DFT results

With N12, we obtain for YPt₂Ge₂ (No. 129) (remark: doubtful: it includes the strain energy of another functional's geometry) an E_form of -0.9 eV atom⁻¹.